As measured, AlSb (zincblende, F-43m) has a work function of 4.86 eV. The (010) surface of AlSb in Cm (9.6 Å film) was studied in HSE06, where its work function equals 4.4 eV. Within r2SCAN+D3(BJ)-ATM+SOC, the (11-20) surface of Y2BiTe in R-3m (10.9 Å film) is found to have a work function of 3.2 eV. Within optPBE-vdW, the (10-10) surface of Ti3Mo3Ge2Si in P-62m (6.0 Å film) is found to have a work function of 4.3 eV. a MnP-type PdSi(110) slab in Pnma (4.4 Å slab) was studied in PBEsol, where its work function equals 4.8 eV. Within HSE06, the (010) surface of Ni7Zn3 in C2/m (5.4 Å film) (remark: doubtful) is found to have a work function of 4.1 eV. a Zn₂AuCa(001) slab in Cmcm (10.2 Å slab) was studied in PBEsol, where its work function equals 3.9 eV. A film, in (100) orientation, of PtTi₂ (thickness of about 8 Å, with substitution of the outermost Pt by Rh) was studied in r2SCAN, where its work function equals 3.6 eV. A film, in (110) orientation, of ZnAuPd₂ (around 9 Å in thickness) was studied in HSE06, where its work function equals 4.9 eV. Within r2SCAN, a Fe₄ZrSi₂(100) slab in P4₂/mnm (3.4 Å slab) (remark: doubtful) is found to have a work function of 4.3 eV. The (11-20) surface of WTi2SiC4 in P3m1 (8.1 Å film) was studied in PBEsol (remark: doubtful: the cell isn't fully relaxed), where its work function equals 4.1 eV. a RuTi₃(010) slab in Immm (6.7 Å slab) was studied in rMS-RPBEl, where its work function equals 4.3 eV. Within HSE06, the (010) surface of Mg2Au3Ag3 in Immm (9.6 Å film) (remark: doubtful) is found to have a work function of 4.3 eV.